compound; symmetry; case; method; remark; ¹⁷O quadrupolar coupling constant C_Q [MHz]; spin-up minus spin-down electron count in the atom's Voronoi cell [electrons]
quartz (silica); P3₂21, #154; F_O-F_O pair, charge +1, spin 1/2, about C1 symmetry, nucleus: O with 2 Si at 1.59 to 1.63 Å, 1.59 Å from the atom with the most spin, the higher in isotropic coupling's size of 2 such; r2SCAN on HSE06 geometries; this charge is never the stable one; -4.75; 0.085